- V4MoSb4 (space group I4/m): r2SCAN + spin-orbit coupling magnetic anisotropy constant -0.23 MJ/m³, magnetic anisotropy energy -0.062 meV per magnetic atom
- triclinic C10H10HgI2N4 (space group P-1): r2SCAN+rVV10 hole mass (at 19° from [1−1−1]) 1.3 m_e, hole mass (at 19° from [111]) 5.3 m_e, hole mass (at 14° from b) 40 m_e
- trigonal CaY2S3 (space group P-3m1): r²SCAN resistivity times mean free path along worst axis 77.3 ×10⁻¹⁶ Ω m²
- BiPdSnO6 (space group P-31c), 119Sn Mössbauer spectrum: r²SCAN isomer shift against CaSnO3 or SnO2 (Sn) 0.28 mm/s, quadrupole splitting (Sn) -0.41 mm/s, field gradient Vzz (Sn) 4.92 ×10²¹ V/m², field gradient's asymmetry (Sn) 0.00